DFT results

the reaction WOF4* + Al* → WOF3* + AlF* on W(110) / rev-vdW-DF2 (remark: this method missed its lab check; the path may rise further; only an estimate, as no saddle converged) / activation barrier from the separately adsorbed reactants: 0.03 eV
Ce-doped polar orthorhombic ZrO$_2$ (Pca2₁) with Ce on 18.8% of cation sites, zero stress, one Zr$_{26}$Ce$_6$O$_{64}$ SQS supercell, best unconstrained minimum-energy path found for switching 32 f.u. / r²SCAN (remark: not checked against measurements) / switching barrier: 8.7 meV per formula unit
MeSO3H adsorbed on Co(0001), with a full layer of H in fcc hollows, non-dissociative adsorption, θ = 1.19 nm⁻² / r2SCAN+rVV10 (remark: not checked against measurements) / adsorption energy (negative if bound): -0.42 eV
oxygen vacancy near the interface of silicon (001) with HfO$_2$, 0.3 Å into the amorphous HfO2 from interface 1, the upper (001) face of Si against HfO2, total charge 0, reaction: among the atoms of the O vacancy + H2, a step that breaks Si-H, Si-H and O-Hf and forms Si-H and Si-H / HISS (remark: one path at one site in one model; a more direct path may be much lower; not checked against measurements) / forward barrier: 1.35 eV / reverse barrier: 1.05 eV
amorphous-phase AlF$_3$, reaction Al* + F* + HBr(g) → AlBr* + HF(g) at a top Al atom (originally bonded to 5 F), surface area of 1.39 nm² per cell / r2SCAN+rVV10 (remark: not checked against measurements; one site of one small amorphous model) / reaction energy of the ligand's uptake: 0.36 eV
amorphous HfO$_2$ film surface with an areal OH density of 6.7/nm², reaction O-H* + Ru(cymene)(chd) → O-Ru(chd)(cymene·H)* (Ru(cymene)(chd) = (1,3-cyclohexadiene)(p-cymene)ruthenium), 1.19 nm² periodic slab, gas held at 10 Pa / transition-state theory on optB88-vdW//r2SCAN+rVV10 (remark: r2SCAN+rVV10 missed its lab check on sticking probabilities; a lower path may exist; one patch of a glass that a learned potential made; the product can fall back, so it assumes a further step that takes 1 s; with estimated vibrations) / log10 of the net rate per site in s⁻¹, ignoring competing reactions (150 °C): -15.2 / log10 of the net rate per site in s⁻¹, ignoring competing reactions (250 °C): -12.9 / log10 of the net rate per site in s⁻¹, ignoring competing reactions (350 °C): -13.2 / log10 of the net rate per site in s⁻¹, ignoring competing reactions (450 °C): -13.6
bare β-Si$_3$N$_4$ (0001) surface, surface Si atom (bonded to 4 N; 1.6 Å below the surface's top heavy atom; one of 9 alike) / r2SCAN on r2SCAN+rVV10 geometries (remark: the surface is metastable, as it has a lower form) / Bader charge of Si (ground state): 3.08 e / Bader charge of Si (with the core hole, counting its charge): 3.04 e
F adatom on Al/Co-terminated CoAl(110) / optB88-vdW//rev-vdW-DF2 (remark: the same calculation in rev-vdW-DF2 missed its lab check on binding energies) / harmonic free energy of adsorption at 10 Pa (200 °C): -3.76 eV / harmonic free energy of adsorption at 10 Pa (300 °C): -3.56 eV / harmonic free energy of adsorption at 10 Pa (400 °C): -3.35 eV
amorphous In-Ga-Zn-O (In:Ga:Zn = 1:3:2), O atom (bonded to 1 In, 1 Ga and 2 Zn at 1.86 to 2.32 Å), pristine, quenched model 5 / r²SCAN (remark: such values missed their lab check; a learned potential made the glass) / quadrupole coupling C_Q of ¹⁷O: -2.89 MHz / field-gradient asymmetry η: 0.44
InGaZnO$_4$ (amorphous), Zn atom (bonded to 4 O; 3.50 Å from the defect) at an O vacancy holding one H (charge -1; as H on metal; the missing O was bonded to 2 In and 2 Zn; nearest metals Zn at 1.6 Å, Zn at 2.2 Å, In at 2.3 Å, In at 2.6 Å and Zn at 3.1 Å) / LAK on r2SCAN geometries (remark: such values missed their lab check; a learned potential made the glass; it may ionize in a larger cell; metals trap two of the electrons, and in HSE06 such forms are almost never as stable as charge +1; includes a lasting rearrangement of the glass) / quadrupole coupling C_Q of ⁶⁷Zn: 14.3 MHz
aqueous oxidation of the Si-Si bond of Si(OH)3-SiH3 (a cluster model of silicon) by H2O2 with H3O⁺, 3 additional explicit water molecules, 1 M preassociated etchant, stepwise oxidation / PBE0-D3(BJ)/SMD//B3LYP-D4 (remark: this method missed its lab check) / Gibbs energy of the reactant complex relative to the separated reactants (25 °C): 9.5 kJ/mol / Gibbs energy of the first transition state relative to the separated reactants (Si-O forms and 2 H transfers, 25 °C): 66.6 kJ/mol / Gibbs energy of the intermediate relative to the separated reactants (adduct, 25 °C): 59.5 kJ/mol / Gibbs energy of the second transition state relative to the separated reactants (Si-O forms, Si-Si breaks, O-O breaks and 2 H transfers, 25 °C): 77.7 kJ/mol / Gibbs energy of the product complex relative to the separated reactants (25 °C): -524.0 kJ/mol
amorphous Al$_2$O$_3$ film surface with an areal OH density of 7.2/nm², WF6 adsorbed on a full inhibitor layer of aniline (bound by aniline + OH* → C6H6N* + H2O; 4.5 per nm²), A = 1.11 nm² per cell / r2SCAN+rVV10 (remark: one patch of a glass that a learned potential made; the slab has a lower form) / shortest distance from the molecule's F to an inhibitor's H: 2.46 Å / height of the precursor's W above the undisturbed layer's top heavy atom: 2.2 Å / net Bader charge of the adsorbed molecule: -0.15 e
the gas-phase reaction [YBr3]2 → 2 YBr3 / ωB97M(2)//PBE0-D3(BJ) (remark: not checked against measurements) / dissociation enthalpy at 298 K: 207.7 kJ/mol
In$_2$O$_3$ (amorphous), In atom (bonded to 5 O; to 6 O without the defect; 2.35 Å from the defect) at an O vacancy (charge 0; the missing O was bonded to 4 In; nearest metals In at 2.0 Å, In at 2.0 Å, In at 2.4 Å, In at 2.7 Å and In at 4.0 Å) / LAK on r2SCAN geometries (remark: such values missed their lab check, which had only other elements; a learned potential made the glass; it may ionize in a larger cell; the sign means little, as η is near 1) / quadrupole coupling C_Q of ¹¹⁵In: 224 MHz
reaction TiCpCl3* + H* → TiCpCl2* + HCl* on Al-terminated Al3Ti(110) / rev-vdW-DF2 (remark: this method missed its lab check; only an estimate, as no saddle converged) / activation barrier from the separately adsorbed reactants: 0.77 eV
Si-doped polar orthorhombic Hf$_{0.5}$Zr$_{0.5}$O$_2$ (Pca2₁) with Si on 9.38% of cation sites, cell and ions relaxed to zero stress, single Zr$_{15}$Hf$_{14}$Si$_3$O$_{64}$ SQS cell / PBEsol (remark: not checked against measurements) / lattice constant a: 5.265 Å / lattice constant b: 4.978 Å / lattice constant c: 5.044 Å
WCl$_5$(AsH$_3$)(g) dissociating to WCl$_5$(g) and AsH$_3$(g) / ωB97M-V//ωB97X-D3(BJ) (remark: not checked against measurements) / bond dissociation energy at 0 K: 0.48 eV
amorphous SiO$_2$ film surface with an areal OH density of 4.1/nm², reaction O-[C2H6ClSi]* + Hf(NMe2)4 → O-Hf(NMe2)3* + [C2H6ClSi]NMe2 (Hf(NMe2)4 = tetrakis(dimethylamido)hafnium) at a full inhibitor layer of dichlorodimethylsilane (bound by SiMe2Cl2 + H* → SiC2H6Cl* + HCl; 2.8 per nm²), less one molecule per cell,, 1.45 nm² periodic slab, gas held at 10 Pa / transition-state theory on ωB97M-V//r2SCAN+rVV10 (remark: not checked against measurements; from a constrained structure, not a true saddle; one patch of a glass that a learned potential made; the slab has a lower form; the true top may be higher; with estimated vibrations) / log10 of the rate constant of the reaction from the adsorbed state in s⁻¹ (250 °C): 3.3
surface reaction MoF$_2$_ads → MoF_ads + F_ads on Mo(110) with 8.0 × 10¹⁴ cm⁻² of preadsorbed N, in-plane cell area 1.12 nm² / optB88-vdW//rev-vdW-DF2 (remark: this method puts whole depositions too far uphill; the surface itself rearranges) / reaction energy (each species adsorbed separately): 0.27 eV
planar-constrained hexagonal h-Al$_{0.67}$Sc$_{0.33}$N with 16.7% of the cations replaced by Ga, ε$_{xx}$ = ε$_{yy}$ = +3% referred to the wurtzite phase's (0001) plane, one SQS realization, Al$_{24}$Sc$_{16}$Ga$_8$N$_{48}$ / r2SCAN+rVV10 (remark: not checked against measurements) / lattice constant a: 3.368 Å / lattice constant c: 4.428 Å
interstitial O near the interfaces of the HfO$_2$/SiO$_2$ stack on Si(001), d = 0.6 Å into Si from interface 1, upper SiO$_2$/Si(001) face, 2-fold Si coordination for q = 0, 2-fold for q = -2 / HSE06 (remark: one site in one model; one charge is only metastable; not converged with the cell's size; this method missed its lab check; includes rebonding) / mass-weighted displacement ΔQ between the charge states (0/-2): 11.7 amu^½ Å
the aqueous cleavage of the Si-Ge bond of SiH2(OH)-Ge(SiH3)3 (a cluster model of SiGe) by F⁻, 3 further explicit waters, etchant at 1 mol/L, associative path / LC-ωPBE-D3(BJ)/SMD//B3LYP-D4 (remark: this method missed its lab check) / Gibbs energy of the reactant complex relative to the separated reactants (25 °C): 20.0 kJ/mol / Gibbs energy of the first transition state relative to the separated reactants (Si-F forms, 25 °C): 45.1 kJ/mol / Gibbs energy of the first intermediate relative to the separated reactants (adduct, 25 °C): 35.3 kJ/mol / Gibbs energy of the second transition state relative to the separated reactants (Si-Ge breaks, 25 °C): 63.5 kJ/mol / Gibbs energy of the second intermediate relative to the separated reactants (with the bond broken and a new group on the center, 25 °C): 21.9 kJ/mol / Gibbs energy of the third transition state relative to the separated reactants (H transfer, 25 °C): 35.8 kJ/mol
gas-phase reaction Si(CH3)3(OCH3) + cyclo[NHSiH2NHSiH2] → Si(CH3)3(cyclo[NSiH2NHSiH2]) + CH3OH, second reactant: a molecular model of a silazane ring of two Si; surface modeled: silicon nitride / ωB97X-D3(BJ) (remark: a structure keeps a stray imaginary mode) / activation entropy at 298 K and 1 bar (from separated reactants, singlet path): -188.4 J/(mol K) / zero-point contribution to the activation enthalpy (from separated reactants, singlet path): -2.6 kJ/mol
the gas-phase dissociative ionization e⁻ + Rh(hfac)(cod) → Rh(hfac)⁺ + cod + 2 e⁻, cod: 1,5-cyclooctadiene, hfac: hexafluoroacetylacetonato / B2GP-PLYP-D3(BJ)//ωB97X-D3(BJ) (remark: not checked against measurements) / thermochemical threshold energy at 0 K: 12.40 eV